DFT results

The (1 0 0) facet of CsCaMnCl₆ (C2) (film thickness 3.5 Å) was studied in PBEsol+SOC, where its largest spin moment on one atom equals 3.574 μB and its largest orbital moment on one atom, in size equals 0.006 μB.

A Mn atom occupying a Fe lattice site (Mn(Fe)) in Ti₂FeAl₃ (P6₃/mmc) (doped with 25% manganese) was studied in r2SCAN (remark: doubtful), where its largest spin moment on one atom equals 2.849 μB.

FeCl₃ (ferric chloride) (P1) was studied in LDA, where its largest spin moment on one atom equals 3.731 μB. When FeCl3 (rhombohedral) is measured, the ordered moment is 4.3 μB (for Fe, neutron diffraction).

The neutral H interstitial (Hᵢ) in K₃NaZn₂Sn₂ (Pm) (supercell of 32 atoms) was studied in B3LYP, where its largest spin moment on one atom equals 0.027 μB.

A free-standing 2D crystal of Zr₂VSe₆ (R-3) (1 layer thick) was studied in HSE06+D3(BJ), where its largest spin moment on one atom equals 1.165 μB.

The (11-20) facet of CsReF₆ (R-3) (film thickness 12.1 Å) was studied in PBEsol, where its largest spin moment on one atom equals 1.131 μB.

A Si atom occupying an O lattice site (Si(O)) in rock-salt barium oxide (Fm-3m) (sublattice concentration 1/27) was studied in r2SCAN (remark: doubtful), where its largest spin moment on one atom equals 1.075 μB.

Within HSE06, the (11-20) facet of RbNiBr₃ (rubidium nickel tribromide) (P6₃/mmc) (film thickness 10.9 Å) (remark: not the ground state) is found to have a largest spin moment on one atom of 1.648 μB.

Within PBEsol, the (1 1 0) facet of MoGeO₄ (I4₁md) (film thickness 4.5 Å) is found to have a largest spin moment on one atom of 0.000 μB.

Within r2SCAN+rVV10, a H atom occupying an O lattice site (H(O)) in Rb₃WO₃F₃ (R3) (sublattice concentration 1/9) (remark: doubtful: differences from other cells or methods may come from unequal k-meshes, smearings or other settings) is found to have a largest spin moment on one atom of 0.393 μB.

Within r2SCAN, the (11-20) facet of InCdTiCl₆ (P312) (film thickness 6.6 Å) is found to have a largest spin moment on one atom of 0.820 μB.

CaMn2I6 (P-31m) was studied in rVV10, where its largest spin moment on one atom equals 4.533 μB.

Within r2SCAN, Mn₃FeSn₂F₁₂ (C2) is found to have a largest spin moment on one atom of 4.394 μB.

MnAu₉Ag₂ (P4/mmm) was studied in HSEsol (remark: not the ground state), where its largest spin moment on one atom equals 4.613 μB.

Within r2SCAN+rVV10, a Sb atom occupying an Os lattice site (Sb(Os)) in OsCl₄ (osmium tetrachloride) (Cmmm) (sublattice concentration 1/6) is found to have a largest spin moment on one atom of 1.267 μB.

A Sb atom occupying a Zn lattice site (Sb(Zn)) (site 4 of 5) in CdZn₅Te₆ (P3m1) (sublattice concentration 1/15) was studied in PBEsol (remark: doubtful), where its largest spin moment on one atom equals 0.026 μB.

Na₂SVO₄F₃ (P-1) was studied in PBEsol, where its largest spin moment on one atom equals 1.609 μB.

The (1 0 0) facet of UCuC₂ (P4/nmm) (film thickness 5.2 Å) was studied in PBEsol (remark: doubtful), where its largest spin moment on one atom equals 1.407 μB.

Within PBEsol, a Sb atom occupying a Ti lattice site (Sb(Ti)) in AgCrTiS₄ (I2₁2₁2₁) (sublattice concentration 1/4) is found to have a largest spin moment on one atom of 2.583 μB.

Mg₂MnI₄Br₂ (C2/m) was studied in DD-RSH-CAM, where its largest spin moment on one atom equals 4.762 μB.

HoH2O2Cl (P21/m) was studied in PBEsol+SOC, where its largest spin moment on one atom equals 3.740 μB and its largest orbital moment on one atom, in size equals 3.580 μB.

Within PBEsol, a free-standing 2D crystal of MnSn₂O₂Cl₂ is found to have a largest spin moment on one atom of 4.120 μB.

Li₂MnBr₅ (Cm) was studied in r2SCAN+rVV10, where its largest spin moment on one atom equals 3.853 μB.

The (110) surface of Co2P2O7 (C2/m) (10.0 Å film) was studied in HSE06, where its largest spin moment on one atom equals 2.734 μB.

Ba₂Ru₇O₁₈ (P-1) was studied in HSE06 (remark: doubtful), where its largest spin moment on one atom equals 1.990 μB.

Rb₂K₂RhO₄ (C2/m) was studied in SOGGA11, where its largest spin moment on one atom equals 1.549 μB.

A sheet of Mn2NiO8 was studied in GAM, where its largest spin moment on one atom equals 1.365 μB.

Within DSH, a Hg atom occupying a Ga lattice site (Hg(Ga)) in Ba₂InGaO₅ (Ima2) (sublattice concentration 1/4) is found to have a largest spin moment on one atom of 0.622 μB.

The (100) surface of orthorhombic LuFeO3 (Pnma) (8.3 Å film) was studied in HSE06, where its largest spin moment on one atom equals 4.162 μB.

Within r2SCAN+rVV10, Mg₂Y₃CrS₈ (R-3m) is found to have a largest spin moment on one atom of 2.953 μB.

A neutral Mo vacancy (V(Mo)) in TiMo₂NbS₈ (Imm2) (supercell of 24 atoms) was studied in GAM, where its largest spin moment on one atom equals 0.433 μB.

Within r2SCAN, a N atom occupying an O lattice site (N(O)) (site 1 of 2) in LuH₂O₂Cl (Pnma) (sublattice concentration 1/16) (remark: doubtful: the result may have an error that comes from the set-up or the analysis) is found to have a largest spin moment on one atom of 0.267 μB.